Simulation summary

gaseous SiMe(OH)2, name: dihydroxo(methyl)silicon by ωB97X-D3(BJ) -> lowest net Hirshfeld spin on a coordinated OH group 0.08, highest Hirshfeld spin population of any OH ligand 0.10
gaseous MnO(OH)2⁻, quintet, anion of: dihydroxooxomanganese by ωB97X-D3(BJ) -> lowest net Hirshfeld spin on a coordinated OH group 0.08, highest Hirshfeld spin population of any OH ligand 0.10
gaseous SnMe(OH)3⁻, doublet, anion of: trihydroxo(methyl)tin by ωB97X-D3(BJ) -> lowest net Hirshfeld spin on a coordinated OH group 0.01, highest Hirshfeld spin population of any OH ligand 0.18
gaseous SnH(OH)3⁺, doublet, cation of: hydridotrihydroxotin by ωB97X-D3(BJ) -> lowest net Hirshfeld spin on a coordinated OH group 0.00, highest Hirshfeld spin population of any OH ligand 0.50